DFT results

C15 ScCo2, neutral Sc vacancy by r2SCAN meta-GGA => vacancy-induced change in total magnetic moment 2.48 μ_B
tetragonal Ag1 Bi2 Ca1 (P4/nmm), neutral Bi vacancy by r2SCAN+rVV10 => vacancy-induced change in total magnetic moment 0.00 μ_B
monoclinic Ba3 O9 Ru2 Th1 (C2/c), neutral O vacancy by r2SCAN meta-GGA => vacancy-induced change in total magnetic moment 0.00 μ_B
tetragonal Ag2 K1 P1 S4 (I-42m), neutral Ag vacancy by r2SCAN meta-GGA => vacancy-induced change in total magnetic moment 0.00 μ_B
Pb3CuGe5O14 (C2/c), neutral O vacancy by r2SCAN meta-GGA => vacancy-induced change in total magnetic moment 0.00 μ_B
monoclinic Ag1 Cu1 Hg1 S4 Si1 (Pc), neutral Hg vacancy by r2SCAN meta-GGA => vacancy-induced change in total magnetic moment 1.16 μ_B
orthorhombic Al2 Ca5 N8 Si2 (Pbcn), neutral N vacancy by r2SCAN meta-GGA => vacancy-induced change in total magnetic moment 1 μ_B
trigonal Ca1 Ir2 O6 (P-31m), neutral O vacancy by HSE06 hybrid DFT => vacancy-induced change in total magnetic moment 0.00 μ_B
rhombohedral Hf1 N2 Th1 (R-3m), neutral N vacancy by r2SCAN meta-GGA => vacancy-induced change in total magnetic moment 0.00 μ_B
MgTi3N4 (Cmmm), neutral N vacancy by r2SCAN meta-GGA => vacancy-induced change in total magnetic moment 0.00 μ_B
monoclinic Ge3 Mg2 O8 (C2/m), neutral O vacancy by r2SCAN meta-GGA => vacancy-induced change in total magnetic moment 0.00 μ_B
Cd5Te4Se (P3m1), neutral Se vacancy by r2SCAN+rVV10 => vacancy-induced change in total magnetic moment 0.00 μ_B
hexagonal Al3 C1 Hf5 (P6_3/mcm), neutral Al vacancy by r2SCAN meta-GGA => vacancy-induced change in total magnetic moment 0.00 μ_B
EuBN (Cmcm), neutral N vacancy by r2SCAN meta-GGA => vacancy-induced change in total magnetic moment 0.79 μ_B
Hf3TaN2 (P21/m), neutral N vacancy by r2SCAN meta-GGA => vacancy-induced change in total magnetic moment 0.00 μ_B
cuprite dicopper oxide, neutral O vacancy by r2SCAN meta-GGA => vacancy-induced change in total magnetic moment 0.00 μ_B
YTaN2 (Pnma), neutral N vacancy by r2SCAN meta-GGA => vacancy-induced change in total magnetic moment 0.00 μ_B
Li2CuCo2O6 (C2/m), neutral O vacancy by r2SCAN meta-GGA => vacancy-induced change in total magnetic moment 0.50 μ_B
orthorhombic Ag5 Al5 La2 (Pmmm), neutral Al vacancy by DFT (PBEsol) => vacancy-induced change in total magnetic moment 0.00 μ_B
PbNiF4 (P21/c), neutral Ni vacancy by r2SCAN meta-GGA => vacancy-induced change in total magnetic moment 2.4 μ_B
orthorhombic Ba2 Ga3 Ge1 (Fmmm), neutral Ga vacancy by r2SCAN+rVV10 => vacancy-induced change in total magnetic moment 0.00 μ_B
orthorhombic Al1 La2 S1 (Cmcm), neutral Al vacancy by r2SCAN meta-GGA => vacancy-induced change in total magnetic moment 0.00 μ_B
tetragonal S4 Sc5 Si1 (I4/m), neutral S vacancy by r2SCAN meta-GGA => vacancy-induced change in total magnetic moment 0.00 μ_B
tetragonal O5 P1 V2 (I4_1/amd), neutral O vacancy by r2SCAN meta-GGA => vacancy-induced change in total magnetic moment 0.00 μ_B
monoclinic ordered Mg0.25Zn0.75O (Cm), neutral Zn vacancy by r2SCAN meta-GGA => vacancy-induced change in total magnetic moment 2 μ_B
monoclinic Cu2 Hg1 Se1 Sn1 Te3 (Cm), neutral Cu vacancy by r2SCAN+rVV10 => vacancy-induced change in total magnetic moment 0.00 μ_B
trigonal Bi1 Ge1 Te3 (P-31m), neutral Te vacancy by r2SCAN meta-GGA => vacancy-induced change in total magnetic moment 0.00 μ_B
orthorhombic Bi1 Cd2 O6 V1 (Cmc2_1), neutral O vacancy by r2SCAN meta-GGA => vacancy-induced change in total magnetic moment 0.00 μ_B
orthorhombic nickel orthoarsenate, neutral O vacancy by r2SCAN+U => vacancy-induced change in total magnetic moment 0.00 μ_B
BiInO2 (R-3m), neutral Bi vacancy by r2SCAN+rVV10 => vacancy-induced change in total magnetic moment 0.00 μ_B
rhombohedral C2 Nb1 U1 (R-3m), neutral C vacancy by DFT (PBEsol) => vacancy-induced change in total magnetic moment 0.00 μ_B
BaMn2Ru4O11 (P63mc), neutral O vacancy by r2SCAN meta-GGA => vacancy-induced change in total magnetic moment 0.00 μ_B